First-principles data

LDA gives Ti2CF2 MXene a calculated energy band gap of 0.00 eV. HSE06 predicts that the (101) surface of VPt in P4/mmm (6.6 Å film) has a density of states within about 0.2 eV of the Fermi energy of 0.786 states/eV per atom. r2SCAN predicts that Cs2Sb2Al2O7 (10-11) in No. 164 (8.7 Å film) has an ionization potential of 4.62 eV. LDA gives ScAgSn in P63mc a density of states within about 0.2 eV of the Fermi energy of 0.243 states/eV per atom. HISS gives a sheet of ZrSnS2Se2 in No. 31 (2 layers) (remark: doubtful) an ionization potential of 6.95 eV. r2SCAN-L predicts that the (110) surface of Ti2RhS4 in C2/m (9.7 Å film) has a workfunction of 4.89 eV. HISS gives ScAl2 (10-10) in No. 194 (9.2 Å film) a workfunction of 3.62 eV. r2SCAN predicts that IrCo5 (0 1 0) in No. 8 (5.1 Å film) (remark: doubtful: it includes the strain energy of another functional's geometry) has a surface formation energy of 2.49 J m⁻². PET-OMat-S (machine-learned potential) predicts that Al at the Ni position in Nb2PtNi in No. 123 (1 in 8) has a substitution energy E_sub of -0.45 eV. r2SCAN gives Cs2MgCdSbAs in No. 24 a ρ_calc of 4.830 g/cm^3, a mean nearest-neighbour (NN) spacing of 3.118 Å, an a of 6.777 Å, a lattice parameter b of 6.805 Å, a unit cell dimension c of 17.87 Å and an average bond length from As to its 4 closest atoms of 2.784 Å. r2SCAN+SOC gives Au2Cu4Sn5Bi in No. 156 a density of states within about 0.4 eV of the Fermi energy of 0.346 states/eV per atom. MACE-MPA-0 (machine-learned potential) gives Y3LuS3O4 in No. 38 a transverse sound velocity vt of the polycrystalline aggregate of 2.916 km s⁻¹ and a Debye temperature ΘD from the average sound velocity of 375.9 K.